Simulation summary

[r2SCAN] Al1 Cu1 [C2/m], Mg incorporated on the Al sublattice (Mg_Al), Al site, Wyckoff position 4i, nearest neighbor Cu at 2.43 Å, β = 125° (remark: not checked against measurements): ΔEf relative to the most stable Mg site (Cu-rich limit set by E_f = 0 for a native defect) = 0.00 eV, ΔEf relative to the most stable Mg site (Al-rich limit set by E_f = 0 for a native defect) = 0.00 eV, relative formation energy of Mg (most stable site = 0) at chemical potentials midway between the two limits = 0.00 eV